Compound; System; Functional; Remark; Result
amorphous InGaZnO₄; "O atom (bonded to 1 In and 2 Ga; 3.32 Å from the defect) at an O vacancy (charge +2; the missing O was bonded to 2 In and 1 Zn; nearest metals In at 1.9 Å, In at 2.3 Å, Zn at 2.4 Å, Ga at 3.4 Å and Ga at 3.5 Å)"; DFT-r2SCAN; "such values missed their lab check; a learned potential made the glass; includes a lasting rearrangement of the glass"; "C_Q (e²qQ/h) of ¹⁷O 5.33 MHz; EFG tensor asymmetry 0.14"
monoclinic HfO₂; Sr substitutional on Hf (SrHf), net spin 2 μB at charge +2 and 1 μB at charge +1, in a metastable form at charge +1; DFT-r2SCAN; "one charge would lose its carrier to a band; the host also self-traps holes; from an extrapolated curve; such barriers missed their lab check, and real ones can be far lower"; "classical thermal barrier for hole capture from the 1D configuration-coordinate model, starting charge state +1 0.28 eV; activation barrier for capture of a hole at charge +1, Marcus model 0.28 eV"
(101) face of alpha-cristobalite SiO₂ carrying 4.9 hydroxyls per square nanometre as single silanols; "surface O atom (bonded to Si, and to Ti of the adsorbate; 0.1 Å below the adsorbate-free surface's top heavy atom) beside reacted Ti(NEtMe)4 (turned into C12H33N4Ti (with H from the slab, on O)), coverage 0.61 per nm²"; r2SCAN on r2SCAN+rVV10 geometries; other products may be lower; "O Bader charge (ground state) -1.50 e; QTAIM charge of O in the presence of the core hole, including the hole's charge -0.86 e"
bare Ru(0001); "reaction CoCp(CO)2 → C7H4CoO2* + H* (by C-H scission; CoCp(CO)2 = dicarbonyl(cyclopentadienyl)cobalt) at a full inhibitor layer of butanethiol (bound by BuSH → C4H9S* + ½ H2; 5.7 per nm²), less one molecule per cell,, 1.57 nm² cell"; r2SCAN+rVV10; -; "C–H distance of the forming or breaking bond in the activated complex 1.53 Å; H–Ru distance of the forming or breaking bond in the activated complex 1.74 Å; C–Ru distance of the forming or breaking bond in the activated complex 2.08 Å"
Mo_n cluster (n = 3) on Si(100)-(2×1) precovered with one OH + H pair per dimer, all OH on a single side of the dimer row; lowest form found, including any reaction with the surface; r2SCAN+rVV10; "this method missed its lab check; an atom lies within the surface; it reacts with the surface, and a lower structure may well be missing"; "formation energy per atom relative to the bulk metal 2.11 eV; binding energy per atom relative to free atoms (positive = bound) 3.88 eV"
single Co adatom on 4H-SiC(0001), with one H on each top Si atom; -; DFT-PBEsol; the same calculation in r2SCAN+rVV10 missed its lab check on barriers; hopping barrier along the easiest diffusion direction 0.908 eV
bare Mo(110) surface; "bis(ethylcyclopentadienyl)ruthenium adsorbed on a full inhibitor layer of acetic acid (bound by AcOH → C2H3O* + O* + ½ H2; 3.9 per nm²), 1.54 nm² cell"; r2SCAN+rVV10; -; "shortest distance from the molecule's H to an inhibitor's O 2.40 Å; precursor Ru height above the top non-hydrogen atom of the undisturbed layer 1.9 Å; net QTAIM (Bader) charge of the adsorbed species 0.01 e"
Ir(111) clean surface; reaction Ta(NMe2)5 → Ta(NMe2)4* + NMe2* (dissociative adsorption), 1.02 nm² cell; RPBE//r2SCAN+rVV10; "r2SCAN+rVV10 missed its lab check on barriers; crowded by its periodic images"; "E_a from the adsorbed state -0.01 eV; TS energy vs. separated reactants 2.67 eV; E_a,rev 0.71 eV; ΔE‡_overall, largest rise from any state to a subsequent one 2.69 eV"
amorphous Si₃N₄ bearing 4.3 NH₂ groups and 4.3 NH groups per square nanometer; "Br atom (bonded to Hf; one of 4 alike) of intact adsorbed HfBr4, coverage 0.86 per nm²"; r2SCAN ΔSCF on r2SCAN+rVV10 geometries; "its lab check passed, but had no case like this; one small patch, and a learned potential made the glass; the surface is metastable, as it has a lower form; at best metastable, as a reacted form is lower"; Br 3d5/2 XPS peak position on a binding-energy scale zeroed at the adsorbate-free surface's vacuum level and calibrated with one measured line 72.63 eV